- La2LuScO6 (#187): DFT-HSE06 heat of formation -3.6 eV per atom
- HfTiMo2N4 (#12), neutral hafnium vacancy, 32-atom cell, from the pure elements: PET-OMat-S (machine-learned potential) E_f 2.1 eV
- Ca4Fe4P4CN3 (I4mm): r2SCAN+rVV10 computed energy gap 0.0 eV
- Ba3SrMg8 (#160), tin dopant on a magnesium site (site 4 of 4), 1 in 32: TM D(E) averaged from about 0.4 eV below to about 0.4 eV above EF 0.839 states/eV per atom